Simulation summary

PET-OMat-S (machine-learned potential) run on ZnCd2Se3 (I212121) finished: energy of mixing from ZnSe and CdSe in the P6222 structure = 10.65 meV/atom